Computed values

According to rev-vdW-DF2, hexagonal molybdenum(IV) telluride (ε_[11-20] = +2%, uniaxial) has an energy relative to the unstrained cell of 3.311 meV/atom and a uniaxial stress, positive in tension of 2.097 GPa.
According to r2SCAN, cubic yttrium(III) hydride (+2.4% (001) biaxial strain, out-of-plane dimension fixed) has an energy relative to the unstrained cell of 5.797 meV/atom and a mean in-plane stress, positive in tension of 4.338 GPa.
According to PBE, NiHI (P6_3/mmc, #194) (ε_[0001] = -1.5%, uniaxial) has an energy relative to the unstrained cell of 1.667 meV/atom and a uniaxial stress, positive in tension of -1.926 GPa.
At the PET-MAD-S 1.6 (machine-learned potential) level, InCu3O2 (P2) (-1.2% uniaxial strain along [100]) shows an energy relative to the unstrained cell of 0.134 meV/atom and a uniaxial stress, positive in tension of -0.230 GPa.
According to PET-MAD-S 1.6 (machine-learned potential), ordered Si0.5Ge0.5 (P2/c, #13) ((001)-plane biaxial strain: +4.5%) has an energy relative to the unstrained cell of 33.16 meV/atom and a mean in-plane stress, positive in tension of 6.411 GPa.
According to PET-OMat-S (machine-learned potential), NiCoRu2Si8 (Cm, #8) (ε_[010] = +1%, uniaxial) has an energy relative to the unstrained cell of 0.615 meV/atom and a uniaxial stress, positive in tension of 1.465 GPa.
At the SevenNet-l3i5 (machine-learned potential) level, Ga2PBi (R3m) (-3% uniaxial strain along [0001], other dimensions held) shows an energy relative to the unstrained cell of 6.803 meV/atom and a uniaxial stress, positive in tension of -2.864 GPa.
According to SevenNet-0+D3(BJ) (machine-learned potential), ordered Mg0.75Zn0.25O (R-3m, #166) ((0001)-plane biaxial strain: -2%) has an energy relative to the unstrained cell of 8.179 meV/atom and a mean in-plane stress, positive in tension of -7.246 GPa.
At the PBE level, GaIn2Sb3 (Pm, #6) (+3% [001] uniaxial strain, lateral dimensions fixed) shows an energy relative to the unstrained cell of 6.983 meV/atom and a uniaxial stress, positive in tension of 2.165 GPa.
At the r2SCAN level, ordered Sc0.5In0.5N (P4/mmm, #123) (ε_[110] = +3.6%, uniaxial) shows an energy relative to the unstrained cell of 11.25 meV/atom and a uniaxial stress, positive in tension of 7.873 GPa.
At the PBE level, Zr2O3S (Pmm2, #25) ((001)-plane biaxial strain: -2%) shows an energy relative to the unstrained cell of 8.691 meV/atom and a mean in-plane stress, positive in tension of -3.994 GPa.
At the PET-OMat-S (machine-learned potential) level, MnP-type FeP (Pnma) (+4.5% shear strain between [100] and [001]) shows an energy relative to the unstrained cell of 10.27 meV/atom and a shear stress of 6.431 GPa.
At the PET-OMat-S+D3(BJ) (machine-learned potential) level, ZrHfSi2O8 (I-4m2, #119) (ε_[001] = +3%, uniaxial) shows an energy relative to the unstrained cell of 10.48 meV/atom and a uniaxial stress, positive in tension of 9.915 GPa.
According to MACE-MPA-0 (machine-learned potential), NbRhBa3O7 (I4mm, #107) (+2.4% (100) biaxial strain, out-of-plane dimension fixed) has an energy relative to the unstrained cell of 12.90 meV/atom and a mean in-plane stress, positive in tension of 5.098 GPa.
According to PBE, Cu3In2AlO6 (C2/m) (+4.5% biaxial strain in the (010) plane) (remark: doubtful: it includes the strain energy of another functional's geometry) has an energy relative to the unstrained cell of 26.83 meV/atom.
At the WC level, Ga5PAs4 (I-4) (-1.5% biaxial strain in the (001) plane) shows an energy relative to the unstrained cell of 3.853 meV/atom and a mean in-plane stress, positive in tension of -1.855 GPa.
At the r2SCAN+D3(BJ) level, GeBr4 (P21/c) (+3% biaxial strain in the (001) plane) shows an energy relative to the unstrained cell of 2.159 meV/atom and a mean in-plane stress, positive in tension of 0.351 GPa.
According to SevenNet-l3i5 (machine-learned potential), Ti3SrBa2O9 (Cm, #8) (+2.25% (001) biaxial strain, out-of-plane dimension fixed) has an energy relative to the unstrained cell of 7.141 meV/atom and a mean in-plane stress, positive in tension of 3.585 GPa.
According to MACE-MPA-0+D3(BJ) (machine-learned potential), Cu2InGaS4 (I-4) (-0.5% biaxial strain in the (001) plane) has an energy relative to the unstrained cell of 0.219 meV/atom and a mean in-plane stress, positive in tension of -0.352 GPa.
At the MACE-MPA-0 (machine-learned potential) level, titanium(IV) oxide(B) ((100)-plane biaxial strain: -0.75%) shows an energy relative to the unstrained cell of 1.083 meV/atom and a mean in-plane stress, positive in tension of -1.902 GPa.
According to PET-OMAD-S (machine-learned potential), Al4W (Cm, #8) (ε_[001] = +1%, uniaxial) has an energy relative to the unstrained cell of 0.960 meV/atom and a uniaxial stress, positive in tension of 1.892 GPa.
According to PBE, CuScTe2 (P3m1, #156) (ε_[11-20] = +2%, uniaxial) has an energy relative to the unstrained cell of 1.973 meV/atom and a uniaxial stress, positive in tension of 1.232 GPa.
At the SevenNet-l3i5+D3(BJ) (machine-learned potential) level, Al2GaB3N6 (Cm, #8) (ε_[010] = +1.5%, uniaxial) shows an energy relative to the unstrained cell of 2.832 meV/atom and a uniaxial stress, positive in tension of 6.699 GPa.
According to MACE-MPA-0 (machine-learned potential), Ni3CoSiGe3 (Pm, #6) (applied [100]–[010] shear of +6.75%) has an energy relative to the unstrained cell of 19.80 meV/atom and a shear stress of 7.093 GPa.
According to SevenNet-0+D3(BJ) (machine-learned potential), SnTiS4 (P3m1, #156) (-2.25% [11-20] uniaxial strain, lateral dimensions fixed) has an energy relative to the unstrained cell of 3.994 meV/atom and a uniaxial stress, positive in tension of -2.875 GPa.
According to PET-MAD-S 1.6+D3(BJ) (machine-learned potential), tetrarooseveltite (bismuth orthoarsenate) ((001)-plane biaxial strain: +1%) has an energy relative to the unstrained cell of 1.962 meV/atom and a mean in-plane stress, positive in tension of 2.512 GPa.
At the vdW-DF2 level, cubic tin monophosphide (-4.5% [001] uniaxial strain, lateral dimensions fixed) (remark: doubtful) shows an energy relative to the unstrained cell of 18.98 meV/atom.
According to PET-MAD-S 1.6+D3(BJ) (machine-learned potential), InBNP (P3m1, #156) ((0001)-plane biaxial strain: -0.8%) has an energy relative to the unstrained cell of 1.613 meV/atom and a mean in-plane stress, positive in tension of -2.465 GPa.
According to SevenNet-l3i5 (machine-learned potential), ordered EuSe0.5Te0.5 (R-3m, #166) ((0001)-plane biaxial strain: -0.8%) has an energy relative to the unstrained cell of 0.682 meV/atom and a mean in-plane stress, positive in tension of -0.427 GPa.
According to PET-OMat-S (machine-learned potential), ordered Ta0.6Nb0.4C (C2/m, #12) ((010)-plane biaxial strain: -2.4%) has an energy relative to the unstrained cell of 25.00 meV/atom and a mean in-plane stress, positive in tension of -15.14 GPa.
At the GFN1-xTB (tight binding) level, Ni2Co2GeSi3 (Pm, #6) (ε_[001] = +2%, uniaxial) shows an energy relative to the unstrained cell of 1.553 meV/atom and a uniaxial stress, positive in tension of 2.018 GPa.
At the PET-MAD-S 1.6+D3(BJ) (machine-learned potential) level, Bi5SbTe6 (P3m1, #156) ((0001)-plane biaxial strain: +1.5%) shows an energy relative to the unstrained cell of 2.273 meV/atom and a mean in-plane stress, positive in tension of 0.683 GPa.